Computed values

Q: What does MACE-MPA-0 (machine-learned potential) give for tetragonal Ta3Nb5 (P4/mmm, no. 123)?
A: The elastic constant C44 is 1.00 GPa, the Poisson's ratio (Hill average) is 0.469, the longitudinal speed of sound in a polycrystal is 4.012 km/s, the transverse speed of sound in a polycrystal is 0.972 km/s and the elastic Debye temperature is 125.4 K.

Q: What does MACE-MPA-0 (machine-learned potential) give for orthorhombic YbNi2As2 (Fmmm, no. 69)?
A: The elastic constant C44 is 51.48 GPa, the Poisson's ratio (Hill average) is 0.310, the longitudinal speed of sound in a polycrystal is 4.236 km/s, the transverse speed of sound in a polycrystal is 2.223 km/s and the elastic Debye temperature is 292.8 K.

Q: What does EAM (force field) give for CoPtCu12 (R-3) (remark: not the ground state)?
A: The elastic constant C44 is 48.59 GPa, the highest zone-centre vibration of the computed cell is 288.0 cm⁻¹, the energy of mixing from PtCu6 and CoCu6 in the R-3 structure is 4.809 meV/atom, the Poisson's ratio (Hill average) is 0.288, the longitudinal speed of sound in a polycrystal is 4.271 km/s and the transverse speed of sound in a polycrystal is 2.330 km/s.

Task: estimate the PET-OMat-S (machine-learned potential) result for tetragonal GeC (P42/mnm, no. 136).
Answer: elastic constant C44 120.2 GPa, Poisson's ratio (Hill average) 0.186, Vickers hardness (empirical estimate) 18.30 GPa, longitudinal speed of sound in a polycrystal 7.566 km/s, transverse speed of sound in a polycrystal 4.698 km/s and elastic Debye temperature 659.2 K

Q: What does r2SCAN give for rhombohedral KNa2LaI6 (R3, no. 146)?
A: The elastic constant C44 is 5.76 GPa, the Poisson's ratio (Hill average) is 0.338, the longitudinal speed of sound in a polycrystal is 2.257 km/s, the transverse speed of sound in a polycrystal is 1.117 km/s and the elastic Debye temperature is 106.0 K.

Q: What does PET-OMat-S (machine-learned potential) give for tetragonal MnPt2Al (P4/mmm, no. 123) (remark: not the ground state)?
A: The elastic constant C44 is 80.90 GPa, the Poisson's ratio (Hill average) is 0.324, the longitudinal speed of sound in a polycrystal is 4.449 km/s, the transverse speed of sound in a polycrystal is 2.270 km/s and the elastic Debye temperature is 308.4 K.

Task: estimate the MACE-MPA-0 (machine-learned potential) result for trigonal Zr3TiAs4 (P3m1, no. 156).
Answer: elastic constant C44 113.2 GPa, Poisson's ratio (Hill average) 0.222, longitudinal speed of sound in a polycrystal 5.812 km/s, transverse speed of sound in a polycrystal 3.474 km/s and elastic Debye temperature 423.4 K

Q: What does EAM (force field) give for Ti4CoAg (P4/mmm)?
A: The elastic constant C44 is 62.59 GPa, the Poisson's ratio (Hill average) is 0.353, the longitudinal speed of sound in a polycrystal is 5.088 km/s, the transverse speed of sound in a polycrystal is 2.424 km/s and the elastic Debye temperature is 317.9 K.

Q: What does MACE-MPA-0 (machine-learned potential) give for rhombohedral AuSnSb (R3, no. 146)?
A: The elastic constant C44 is 19.13 GPa, the Poisson's ratio (Hill average) is 0.389, the longitudinal speed of sound in a polycrystal is 2.677 km/s, the transverse speed of sound in a polycrystal is 1.139 km/s and the elastic Debye temperature is 129.0 K.

Task: estimate the PBEsol result for cubic HfPdAgIn (F-43m, no. 216).
Answer: elastic constant C44 75.37 GPa and Poisson's ratio (Hill average) 0.399

Task: estimate the PET-MAD-S 1.6+D3(BJ) (machine-learned potential) result for Ga6P5As (P31m).
Answer: elastic constant C44 40.21 GPa, Poisson's ratio (Hill average) 0.244, Vickers hardness (empirical estimate) 7.410 GPa, longitudinal speed of sound in a polycrystal 5.734 km/s, transverse speed of sound in a polycrystal 3.336 km/s and elastic Debye temperature 403.7 K

Q: What does SevenNet-0 (machine-learned potential) give for tetragonal BaY2O2 (I4/mmm, no. 139) (remark: doubtful: it relaxed to a cell whose proportions differ from the given one's by over 8%)?
A: The elastic constant C44 is 6.18 GPa and the Poisson's ratio (Hill average) is 0.376.

Task: estimate the PET-OMat-S (machine-learned potential) result for tetragonal MgCu2SiSe4 (I-42m, no. 121).
Answer: elastic constant C44 34.14 GPa, Poisson's ratio (Hill average) 0.322, longitudinal speed of sound in a polycrystal 4.523 km/s, transverse speed of sound in a polycrystal 2.320 km/s and elastic Debye temperature 274.1 K

Task: estimate the PET-OMAD-S (machine-learned potential) result for tetragonal Ca4Ga2N (I41/amd, no. 141).
Answer: elastic constant C44 35.47 GPa, Poisson's ratio (Hill average) 0.202, longitudinal speed of sound in a polycrystal 5.272 km/s, transverse speed of sound in a polycrystal 3.222 km/s and elastic Debye temperature 375.8 K

Task: estimate the MACE-MPA-0 (machine-learned potential) result for trigonal MoCoNi (P3m1, no. 156).
Answer: elastic constant C44 56.17 GPa, Poisson's ratio (Hill average) 0.398, longitudinal speed of sound in a polycrystal 5.271 km/s, transverse speed of sound in a polycrystal 2.171 km/s and elastic Debye temperature 313.6 K

Task: estimate the PET-MAD-S 1.6 (machine-learned potential) result for hexagonal Al3AsSb2 (P63mc, no. 186).
Answer: elastic constant C44 25.58 GPa, Poisson's ratio (Hill average) 0.270, Vickers hardness (empirical estimate) 4.622 GPa, longitudinal speed of sound in a polycrystal 4.895 km/s, transverse speed of sound in a polycrystal 2.750 km/s and elastic Debye temperature 302.5 K